Computed values

Q: What does r2SCAN on r2SCAN+rVV10 geometries give for a surface Mo atom (bonded to 10 Mo, and to Cl of the adsorbate; level with the adsorbate-free surface's top heavy atom; one of 2 alike) beside intact adsorbed AlMeCl2 on clean (110) surface of molybdenum (coverage 0.89 × 10¹⁴ cm⁻²) (remark: at best metastable, as a reacted form is lower)?
A: The ground-state Bader charge of Mo is 0.15 e, the net Bader charge of the core-ionized molybdenum atom, core-hole charge included is -0.28 e and the spread of the Mo 3d5/2 initial-state shifts across like atoms (highest minus lowest) is 0.07 eV.

Task: estimate the r2SCAN result for MoSi2 (P6222) (C40-type structure).
Answer: Bader charge of Mo on the site beside 10 Si 0.15 e and Bader charge of Si at the site neighbouring 5 Si and 5 Mo -0.07 e

Q: What does r2SCAN give for Mo(Al) in Al3Nb (I4/mmm) (lowest-energy inequivalent site)?
A: The Mo Bader charge is -0.76 e, the local magnetic moment on Mo is 0.55 μ_B, the defect relaxation volume is 2.9 Å³, the minimum Mo-Nb distance is 2.75 Å and the minimum Mo-Al distance is 2.86 Å.